r²SCAN+SOC predicts that monoclinic C2NbTi2 (space group C2/c, monoclinic) has a heat of formation of -0.8 eV/atom.
vdW-DF2 predicts that InGaSSe (space group Pmn21) (remark: doubtful: it relaxed to a cell whose proportions differ from the given one's by over 8%) has a heat of formation of -0.6 eV/atom.
MS2 predicts that cubic Ba2O6SnZr (space group Fm-3m, cubic) (remark: doubtful: it includes the strain energy of another functional's geometry) has a heat of formation of -2.9 eV/atom.
DFT (PBEsol) predicts that monoclinic C4Nb2VW (space group Cm, monoclinic) has a heat of formation of -0.2 eV/atom.
rev-vdW-DF2 predicts that tetragonal ordered Hf0.5Zr0.5Au (space group P4mm, tetragonal) has a heat of formation of -0.6 eV/atom.
hybrid DFT (HSE06) gives IrIn2 (space group P4/mmm) (remark: doubtful: it includes the strain energy of another functional's geometry) a heat of formation of -0.2 eV/atom.
hybrid DFT (HSE06) gives trigonal Al2Bi3In2P (space group P3m1, trigonal) a heat of formation of -0.1 eV/atom.
DFT (PBEsol) predicts that tetragonal MoRuTaV (space group P4mm, tetragonal) has a heat of formation of -0.3 eV/atom.
OFR2 predicts that orthorhombic AsAuKRb (space group Amm2, orthorhombic) has a heat of formation of -0.5 eV/atom.
hybrid DFT (HSE06) predicts that tetragonal As2NiSrV (space group I-4m2, tetragonal) (remark: doubtful: it includes the strain energy of another functional's geometry) has a heat of formation of -0.9 eV/atom.
DFT (PBEsol) predicts that monoclinic Al2As2BiGa (space group Cm, monoclinic) has a heat of formation of -0.2 eV/atom.
DFT (PBEsol) gives orthorhombic Au2Pd3V (space group Cmmm, orthorhombic) (remark: not the ground state) a heat of formation of -0.2 eV/atom.
DFT (LDA) gives BaAlGaTe4 (space group P-42m) (remark: doubtful: it includes the strain energy of another functional's geometry) a heat of formation of -0.8 eV/atom.
DFT (r2SCAN) predicts that tetragonal GaHfMoZr (space group P4mm, tetragonal) has a heat of formation of -0.4 eV/atom.
DFT (PBEsol) predicts that tetragonal Cs2LiNaTe2 (space group P-4m2, tetragonal) has a heat of formation of -1.0 eV/atom.
TM predicts that tetragonal GaHfTa (space group P4/nmm, tetragonal) has a heat of formation of -0.4 eV/atom.